First-principles data

| formula | space group | method | density of states N(E) averaged over approximately EF ± 0.2 eV [states/eV per atom] | spin polarisation near the Fermi level [%] | maximum local spin moment [Bohr magnetons] |
|---|---|---|---|---|---|
| VPt2SSe5 | Cm | optB88-vdW | 0.285 | 67.30 | 1.194 |